First-principles data

| Compound | Symmetry | Functional | Magnetic moment [μ_B/atom] |
|---|---|---|---|
| triclinic Cu3La8O16 | P1 | r²SCAN | 0.00 |
| rhombohedral molybdenum(III) fluoride | R-3c | r2SCAN+U | 0.00 |
| monoclinic NbFeKTe3 | P21/m | r2SCAN+rVV10 | 0.33 |
| Hg2PuO5 | C2/c | r²SCAN | 0.25 |
| monoclinic TcFr3O3 | P21/m | r2SCAN+rVV10 | 0.00 |
| SrScIn | P63/mmc | r²SCAN | 0.00 |
| monoclinic InNi2SeS2 | Cc | r²SCAN | 0.00 |
| K2HgNpCl6 | R3 | r2SCAN+rVV10 | 0.30 |
| cubic GaZnIrNi | F-43m | r²SCAN | 0.03 |
| tau-boride Co21Hf2B6 | - | r²SCAN | 0.95 |
| tetragonal FeMn2CrN | P4/mmm | r²SCAN | 1.29 |
| Cs2PaSe3 | Cmcm | r2SCAN+rVV10 | 0.17 |
| Fe4CoAl2 | R-3m | r²SCAN | 1.54 |
| orthorhombic ZnTi3Zr | Cmcm | r²SCAN | 0.16 |
| rhombohedral Be2EuK2F8 | R-3m | r²SCAN | 0.54 |
| hexagonal Pd8Se | P-62m | r²SCAN | 0.13 |